Simulation summary

| formula | system | theory | remark | core-level Hf 4f7/2 binding-energy shift (relative to the substrate's own line) [eV] |
|---|---|---|---|---|
| HfO2(-111) (monoclinic, hydroxylated, 2.3 terminal OH nm⁻² + 2.3 bridging OH nm⁻²) | surface Hf atom (bonded to 6 O, and to Br of the adsorbate; 1.8 Å below the adsorbate-free surface's top heavy atom) beside the adsorbed product of the step O-H* + O-HfBr3* → (O)2HfBr2* + HBr (earlier: HfBr4 binds at O-H and loses Br as HBr), coverage 0.76 per nm² | HSE06 ΔSCF on r2SCAN+rVV10 geometries | its lab check passed, but had no case like this; the product may have lower forms; less sure for a transition metal in a compound | 0.10 |